DFT results

zinc blende AlN with Zn on 16.7% of the cation sites and Ti on 16.7% of the cation sites (stress-free, one quasi-random Al32Zn8Ti8N48 cell) was studied in r²SCAN+rVV10, where its average Bader charge of Al equals 2.49 e, its average Bader charge of Ti equals 2.02 e, its average Bader charge of Zn equals 1.08 e and its average Bader charge of N equals -2.18 e.

Within ωB97M-V//ωB97X-D3(BJ), gaseous TiCl(NMe2)2⁻ (triplet, anion of: chlorobis(dimethylamido)titanium) (remark: the singlet is spin-contaminated, so the true gap may differ much; a ground state's spin is unsure) is found to have a singlet–triplet electronic energy gap (ES − ET) of 0.14 eV.

the reaction Ta(NH2)F* + H* → Ta(NH2)* + HF* on N-terminated ε-TaN(10-11) was studied in r²SCAN+rVV10//rev-vdW-DF2 (remark: the same calculation in rev-vdW-DF2 missed its lab check; freeing the products takes more than this barrier; a much lower path may exist; a reactant or product has no intact minimum), where its transition-state energy relative to the separately adsorbed reactants equals 3.58 eV.

Within PBEsol on HSE06 geometries, an interstitial carbon atom neighboring an interstitial nitrogen atom (C_{i}–N_{i}) in silicon (Si) (charge 0, spin 1/2, about Cs symmetry, nucleus: Si with 1 N at 1.74 Å, 1 C at 1.84 Å and 3 Si at 2.32 to 2.50 Å, 1.84 Å from the atom with the most spin, mean of 2 alike) is found to have a Voronoi spin population of the atom of 0.019 electrons.

a Ga DB backed by three N atoms near the Al0.25Ga0.75N(0001)/Al2O3 interface (0.9 Å into the Al0.25Ga0.75N from interface 1, the Ga face, (0001), of Al0.25Ga0.75N against Al2O3, total charge 0, reaction: Ga• + H2O → Ga-OH + H) was studied in LC-ωPBE (remark: one path at one site in one model; the released atom ends up bonded, not free; not checked against measurements), where its reverse energy barrier equals 0.56 eV.

Within DFT (LDA), wurtzite AlN with Ca on 16.7% of the cation sites and Hf on 16.7% of the cation sites (stress-free, one quasi-random Al32Ca8Hf8N48 cell) (remark: not checked against measurements) is found to have a unit-cell parameter a of 3.277 angstrom and a unit-cell edge c of 5.084 angstrom.

Within DFT-HSE06, wurtzite AlN with 4.17% Zn and 4.17% Si on the cation sublattice (stress-free, Al44Zn2Si2N48 SQS supercell, one configuration) is found to have a static dielectric constant perpendicular to c at fixed strain of 7.87 and a κ33 (static, fixed strain) of 9.28.

(0001)-oriented wurtzite-type Al0.86Sc0.14N between Ru(0001) electrodes at zero bias (8 cation planes thick, ordered alloy with zigzag chains of the rarer cation, hcp Ru strained to fit the film, abrupt single-domain model, at the interface that the polarization points toward) was studied in r²SCAN+rVV10 (remark: not checked against measurements), where its surface density of contacts between the film's Sc and the electrode's Ru equals 6.6 per nm², its shortest Sc(film)–Ru(electrode) distance equals 2.60 angstrom and its avg. contact length, film Sc to electrode Ru equals 3.22 angstrom.

the gas-phase dissociative electron attachment e⁻ + Ga(OEt)2 → Ga(OEt) + OEt⁻ was studied in B2GP-PLYP-D3(BJ)//ωB97X-D3(BJ) (remark: not checked against measurements), where its thermochemical threshold at 0 K equals -0.03 eV.

H atom elimination from SiHFCl2 upon gas-phase electron capture to leave the SiFCl2⁻ anion was studied in r²SCAN-D4//ωB97X-D3(BJ) (remark: not checked against measurements), where its thermochemical threshold at 0 K equals 1.23 eV.

Within HSE06 on r²SCAN geometries, an O atom (bonded to 2 In and 1 Zn at 1.90 to 2.05 Å) in In-Ga-Zn oxide (amorphous, 3:1:2 metal atomic ratio) (quenched structure 5, no defects) (remark: such values missed their lab check; a learned potential made the glass) is found to have a ¹⁷O QCC (C_Q) of 5.89 MHz.

an isolated Mn⁰–Rh⁰ atom pair (lowest-lying state found, classical elastic scattering, repulsive part of the interaction, vs. relative kinetic energy) was studied in scalar-relativistic PBE0 (remark: not checked against measurements), where its momentum-transfer cross section at 100 eV equals 3.68 Å², its momentum-transfer cross section at 300 eV equals 2.38 Å², its momentum-transfer cross section at 1000 eV equals 1.36 Å² and its momentum-transfer cross section at 3000 eV equals 0.726 Å².

interstitial H near the interface of amorphous SiO2 on amorphous InGaZnO4 (model 2) (0.6 Å into the amorphous InGaZnO4 from interface 1, bonded to 1 O at charge +1, bonded to 1 In + 1 Zn at charge -1, Fermi level at the VBM of amorphous InGaZnO4, against H2 molecules) was studied in HISS (remark: one site in one model; includes a wider rearrangement of the stack; not checked against measurements), where its E_form(q = +1) equals -3.71 eV.

Within r²SCAN on r²SCAN+rVV10 geometries, the reaction Si-O + H2 → Si-H + H-O of one molecule with one Si-O bond in non-crystalline silicon oxycarbide containing 9 atom % C but no H (simulation cell Si42C10O64) (for one reaction site picked to give a low-energy product, where O joining 2 Si at 125° is displaced from Si bonded to 3 O and 1 C, breaking a 1.68 Å bond) (remark: the same calculation in r2SCAN+rVV10 missed its lab check on reaction energies; the glass is a bond-switching model) is found to have a product-state energy with the free molecule plus empty glass as the zero of energy (negative = more stable) of -0.37 eV.

Within scalar-relativistic r²SCAN, an isolated Fe⁰–Ir⁰ atom pair (lowest state identified, spin-unrestricted SCF) is found to have a difference between the numbers of majority- and minority-spin electrons at 0.7 Å of 3, a difference between the numbers of majority- and minority-spin electrons at 0.8 Å of 3, a difference between the numbers of majority- and minority-spin electrons at 0.9 Å of 3, a difference between the numbers of majority- and minority-spin electrons at 1 Å of 3, a difference between the numbers of majority- and minority-spin electrons at 1.1 Å of 1 and a difference between the numbers of majority- and minority-spin electrons at 1.2 Å of 1.

O2 adsorbed on dried amorphous SiO2, with strained, exposed Si and 1.4 free OH per nm² (coverage 0.69 per nm², intact) was studied in HSE06-D3//r²SCAN+rVV10 (remark: the same calculation in r2SCAN+rVV10 missed its lab check; one small patch, and a learned potential made the glass; the surface is metastable, as it has a lower form), where its adsorption energy E_ads (negative = exothermic) equals -0.15 eV.

oxygen vacancy (V_O) close to the interface between amorphous La2O3 and amorphous HfO2 (3.5 Å deep in the a-La2O3 layer measured from interface 2, bonded to 4 La) was studied in HISS (remark: one site in one model; includes a wider rearrangement of the stack; not converged with the cell's size; the same calculation in HSE06 missed its lab check), where its (+1/0) charge transition level above the VBM of amorphous La2O3 equals 4.17 eV.

Fluorine on the oxygen site (F_{O}) in cubic scandium oxide was studied in DFT-HSE06 (remark: a charge may not be stable; this method missed its lab check on levels), where its photoluminescence linewidth at 300 K for recombination of a valence-band hole with the defect in charge state 0 equals 0.69 eV.

the aqueous speciation reaction [TaO(OH)3(H2O)2] + CH2O2 = [Ta(CHO2)(OH)4(H2O)] + H2O (ligand, in any protonation state: formate) was studied in DLPNO-CCSD(T)/CBS//B3LYP-D4 plus ωB97M-V/SMD solvation with no outer waters (remark: not checked against measurements, and ωB97M-V/SMD's mean absolute error on binding constants is 8.1 log units), where its decimal logarithm of the equilibrium constant K at 25 °C equals 0.2.

An O atom (bonded to 2 In, 1 Ga and 1 Zn at 1.90 to 2.28 Å) in In-Ga-Zn oxide (amorphous, 2:1:1 metal atomic ratio) (quenched structure 3, no defects) was studied in HSE06 on r²SCAN geometries (remark: such values missed their lab check; a learned potential made the glass), where its ¹⁷O QCC (C_Q) equals 1.89 MHz.

Gallium on the indium site neighboring an interstitial hydrogen atom (Ga_{In}–H_{i}) in bixbyite indium oxide (ground-state configuration in each charge state) was studied in DFT-r2SCAN (remark: not checked against measurements), where its lowest principal value of the elastic dipole tensor for q = +1, EF = E_VBM (positive = expansive) equals -6.5 eV, its middle eigenvalue of the elastic dipole tensor, charge state +1, EF at the valence band maximum (positive for lattice expansion) equals -4.5 eV and its largest principal value of the elastic dipole tensor in charge state +1 with the Fermi level at the VBM (positive for lattice expansion) equals -2.2 eV.

Within DFT-r2SCAN, an extra Na atom in borophosphosilicate glass with three B and two P to 14 Si (charge +1, mean over cells) (remark: the glass is a bond-switching model) is found to have an atoms-in-molecules charge of Na in the pre-migration state of 0.92 e, a M_tot (initial state of migration) of 0 μ_B, a shortest interatomic distance to Na in the initial state of migration of 2.23 angstrom and a distortion energy of the amorphous matrix in the initial state of migration of 0.32 eV.

Within r²SCAN+rVV10//rev-vdW-DF2, an adlayer of CH3O on Ni(111) (0.85 nm² cell) (remark: not checked against measurements; the surface itself rearranges; at best metastable in rev-vdW-DF2; a forced packing, past saturation; its magnetic state may differ from rev-vdW-DF2's) is found to have an integral formation energy per adsorbate at 11.8 nm⁻² coverage, vs. CH4(g), H2O(g) and H2(g) of 1.31 eV.

Within DFT-r2SCAN, an O atom (neighbours In at 2.10 Å (which has 6 O), In at 2.10 Å (6 O), Zn at 2.14 Å (5 O), In at 2.18 Å (4 O); 2.84 Å from the defect) at an O vacancy holding one H (charge 0; as H on metal; the missing O was bonded to 2 In and 1 Zn; nearest metals In at 2.0 Å, In at 2.0 Å, Zn at 3.0 Å, Zn at 3.3 Å and In at 3.7 Å) in amorphous In-Zn oxide (In:Zn = 2:1) (remark: a learned potential made the glass; it may ionize in a larger cell; this form is never the stable one in HSE06) is found to have an atomic s spin population ρs in the PAW sphere of 0.008 electrons and a p component of the local spin magnetization in the PAW sphere of 0.067 electrons.

Within DD-r²SCAN, F on O's site next to interstitial H in wurtzite BeO [P63mc] (in its lowest form at each charge) (remark: not checked against measurements) is found to have a relaxation volume ΔV_rel of the 0 charge state of 7.8 Å3, a biaxial strain coefficient of the formation energy, (001) plane, tensile strain positive, charge state q = 0 of -175 meV/%, a rate of change of the formation energy with uniaxial-stress tensile strain along [100], q = 0, lowest value over orientations of -89 meV/% and a strain derivative of the defect formation energy for uniaxial stress along [100] (tensile strain positive), charge state 0, maximum over defect orientations of -20 meV/%.

the aqueous oxidation of the Si-Si bond of SiH(OH)-Si on an edge of a ten-atom cage cut from silicon and capped with H, as on a (100) face (a cluster model of silicon) by peracetic acid (3 additional explicit water molecules, 1 M etchant, stepwise oxidation) was studied in ωB97M-V/SMD//B3LYP-D4 (remark: this method missed its lab check; the change with temperature is unreliable; a lower path may exist), where its ΔG‡(80 °C, largest rise from reactants or any earlier minimum) equals 89.0 kJ mol⁻¹ and its log10 of the Eyring rate constant per bond (s⁻¹) at 80 °C and 1 M etchant equals -0.3.

Within ωB97M-V//ωB97X-D3(BJ), the dissociative attachment process e + SiCl3(OCH2CF3) → Cl⁻ + SiCl2(OCH2CF3) in the gas phase (remark: not checked against measurements) is found to have a thermochemical threshold at 0 K of 1.27 eV.

the H_Al defect in the first atomic plane of the Al-terminated (001) facet of θ-CuAl2 (H sits at the side of the vacancy, whose formation is included) was studied in BEEF-vdW on rescaled rev-vdW-DF2 geometries (remark: the same calculation in rev-vdW-DF2 missed its lab check on pure metals; metastable, as the impurity lies lower away from the site), where its substitution energy (H taken from gaseous ½ H2, Al returned to solid Al) equals 0.38 eV and its segregation energy relative to the equivalent site 4.7 Å below the surface (negative if this site is favored) equals -1.09 eV.

O trapped at a vacancy of Co in CoAl [Pm-3m] was studied in RPBE on rescaled r²SCAN geometries (remark: not checked against measurements; run without spin, though r2SCAN would give the crystal moments), where its base-10 logarithm of the number of vacancies per host atom needed to bind half of the oxygen atoms at 100 °C equals -25.4, its base-10 logarithm of the number of vacancies per host atom needed to bind half of the oxygen atoms at 400 °C equals -14.2 and its base-10 logarithm of the number of vacancies per host atom needed to bind half of the oxygen atoms at 800 °C equals -9.0.

Within ωB97M-V/C-PCM//B3LYP-D4, the breaking of the Si-N bond of the SiN_x model cluster Si(OH)3-NH2 by the HF/H3O⁺ pair in water (3 extra explicit H2O, [preassociated etchant] = 1 M, associative mechanism) (remark: this method missed its lab check; the change with temperature is unreliable; ωB97M-V's Si-N barriers are far below those from measured etch rates) is found to have a log10 of the pseudo-first-order Eyring rate constant per bond in s⁻¹ at 80 °C and 1 mol/L preassociated etchant of 9.2.

Within RPBE on r²SCAN geometries, Bi on Pt's site at the coherent twin boundary on (111) in Pt [Fm-3m] (remark: not checked against measurements) is found to have a ΔE_seg (site adjacent to the fault plane, nearest position, negative = segregation favored) of -0.164 eV.

Within DFT-r2SCAN, a Zn atom (with a share of the trapped electrons; neighbours O at 1.92 and 2.03 Å; H at 2.01 Å; nearest metal Zn at 2.44 Å; 2.01 Å from the defect) at an O vacancy holding one H (charge -1; as H on metal; the missing O was bonded to 4 Zn; nearest metals Zn at 1.8 Å, Zn at 1.9 Å, Zn at 2.1 Å, Zn at 2.7 Å and Zn at 3.1 Å) in non-crystalline In-Zn oxide of metal composition In:Zn = 1:5 (remark: such values missed their lab check; a learned potential made the glass; it may ionize in a larger cell; metals trap two of the electrons, and in HSE06 such forms are almost never as stable as charge +1) is found to have a ⁶⁷Zn quadrupole coupling C_Q (eQV_zz/h) of 26.3 MHz and a quadrupolar asymmetry of 0.70.